DFT results

Within PET-OMat-S (machine-learned potential), a freestanding sheet of ReVSe3S is found to have an enthalpy of mixing from the two-dimensional end members VReS4 and VReSe4 of the same structure type of 2.869 meV per atom.